First-principles data

Formula; Space group; System; Method; Remark; Enthalpy relative to the rutile structure [meV/atom]
orthorhombic ZnF2 (zinc difluoride); Pnma; pressurized to 2.5 GPa; PBE+D3; doubtful: it includes the strain energy of another functional's geometry; 103.9